Q: What does mBEEF give for Hg$_4$S$_3$Se (space group I4/mmm) (on the lattice of Cd4S3Se)?
A: The DOS within ~0.2 eV of E$_F$ is 0.449 states/eV per atom.

Task: estimate the SevenNet-l3i5 (machine-learned potential) result for SrCaHf2O6 (space group Pmc21).
Answer: lowest ω$_{opt}$(Γ) (< 0 if imaginary) 82.43 cm-1

Task: estimate the r2SCAN result for AgYBa$_2$O$_4$ (space group P4/mmm).
Answer: calculated E$_g$^dir 2.399 eV

Task: estimate the HSE06 result for SbRh$_3$ (space group Pm-3m).
Answer: cell volume per atom 14.9 A^3/atom

Q: What does HSE06 give for In$_7$P$_2$As$_2$Sb$_3$ (space group R3m)?
A: The cell volume per atom is 30.4 A^3/atom.

Q: What does PBEsol give for zirconium monogermanide (ZrGe) (space group Cmcm)?
A: The lowest ω$_{opt}$(Γ) (< 0 if imaginary) is 102.4 cm-1.

Q: What does r2SCAN give for ZnMgGe$_2$O$_6$ (space group C2/c)?
A: The formation energy per atom is -2.05 eV atom⁻¹.

Task: estimate the r2SCAN result for ZnNi2V2O8 (space group Cmce).
Answer: hole effective mass (harmonic mean over directions) 1.824 m0, highest zone-center phonon frequency of the computed cell 887.5 cm-1, largest on-site spin moment 1.645 μB and formation energy referenced to the Cmce phases of Zn$_3$V$_2$O$_8$ and Ni$_3$V$_2$O$_8$ 1.133 meV per atom

Q: What does PBEsol give for InVPF$_6$ (space group P3)?
A: The Hill-averaged shear modulus G$_H$ is 3.12 GPa, the VRH Young's modulus is 7.82 GPa, the elastic tensor component C$_{11}$ is 28.51 GPa, the elastic tensor component C$_{12}$ is 8.31 GPa, the elastic tensor component C$_{13}$ is 1.19 GPa and the elastic tensor component C$_{33}$ is 1.67 GPa.

Task: estimate the LDA result for Pb$_2$Ge$_3$C (space group Cm) (on the lattice of Sn2Ge3C).
Answer: DOS within ~0.2 eV of E$_F$ 0.115 states/eV per atom

Task: estimate the MACE-MPA-0 (machine-learned potential) result for Ag2Ga2SeSTe2 (space group C2) ((001) biaxial strain, ε = +0.5%) (remark: without LO-TO splitting).
Answer: highest optical phonon frequency at Γ 278 cm-1

Task: estimate the r2SCAN result for Sn$_2$Ti (space group I4/mcm).
Answer: DOS within ~0.2 eV of E$_F$ 0.489 states/eV per atom

Q: What does r2SCAN give for CuAg2Al (space group I4/mmm)?
A: The formation energy per atom is -0.02 eV atom⁻¹.

Task: estimate the DSH result for barium aluminum niobate (Ba$_2$AlNbO$_6$) (space group Fm-3m) (+2.4% uniaxial strain along [111]).
Answer: calculated E$_g$^dir 5.484 eV

Q: What does LDA give for tetragonal LaVO4 (space group I41/amd)?
A: The formation energy per atom is -3.34 eV atom⁻¹.

Q: What does LDA give for beryllium oxide (BeO) (space group F-43m)?
A: The relative energy vs. the P42/mnm polymorph is -18.09 meV per atom.